* MgRuTaO6 (space group P42nm): r²SCAN net magnetic moment μ 0.00 μB/atom
* Fe₃Ta₄ (space group No. 139): r²SCAN net magnetic moment μ 0.58 μB/atom
* alpha-NaFeO2-type CeKS₂: r²SCAN+rVV10 net magnetic moment μ 0.25 μB/atom
* GeTi₂ (space group No. 194): r²SCAN net magnetic moment μ 0.00 μB/atom
* Ca₂CuGe₄Ru₃ (space group No. 115): r²SCAN net magnetic moment μ 0.00 μB/atom
* IrLa₂Sr (space group No. 166): r²SCAN net magnetic moment μ 0.05 μB/atom
* ScCrTe4 (space group Imma): r²SCAN+rVV10 net magnetic moment μ 0.00 μB/atom
* CoCs₂O₁₂P₄ (space group No. 14): r²SCAN+U net magnetic moment μ 0.00 μB/atom
* Cu3NiO(PO4)2 (space group P21/c): r²SCAN+U net magnetic moment μ 0.00 μB/atom
* Ni6PdCu5 (space group Immm): r²SCAN net magnetic moment μ 0.27 μB/atom
* AgCr₄FeSe₈ (space group No. 216): r²SCAN net magnetic moment μ 0.50 μB/atom
* Hf2Mn2In (space group Cmmm): r²SCAN net magnetic moment μ 0.00 μB/atom
* Mg₃Y₄Zn (space group No. 123): r²SCAN net magnetic moment μ 0.06 μB/atom
* K2PdPuO6 (space group I4/mmm): r²SCAN net magnetic moment μ 0.10 μB/atom
* B₄Gd₂O₉ (space group No. 2): r²SCAN net magnetic moment μ 0.00 μB/atom
* Ag₄F₉Mg₂ (space group No. 15): r²SCAN net magnetic moment μ 0.07 μB/atom
* CrKTe₃Zn (space group No. 11): r²SCAN+rVV10 net magnetic moment μ 0.50 μB/atom
* CoMgO₆Y₂ (space group No. 148): r²SCAN+U net magnetic moment μ 0.00 μB/atom
* Ba₄CdIn (space group No. 123): r²SCAN net magnetic moment μ 0.05 μB/atom
* N₂NpU (space group No. 166): r²SCAN net magnetic moment μ 0.00 μB/atom
* Y4MgNi (space group C2/c): r²SCAN net magnetic moment μ 0.00 μB/atom
* FeNi₁₄Zn (space group No. 38): r²SCAN net magnetic moment μ 0.78 μB/atom
* FeMnSn₄ (space group No. 97): r²SCAN net magnetic moment μ 0.00 μB/atom
* Ge₂NV₄ (space group No. 55): r²SCAN net magnetic moment μ 0.00 μB/atom